Computed values

Ni4HfCaSi4 [C2/m, #12] (-2% uniaxial strain along [100]) was studied in PET-OMat-S (machine-learned potential), where its mean atomic volume equals 14.3 Å3/atom. Within r²SCAN, TiSiC2 [P6_3mc, #186] (-3% biaxial strain in the (0001) plane) is found to have a hole eff. mass (directional harmonic avg.) of 0.403 m_0.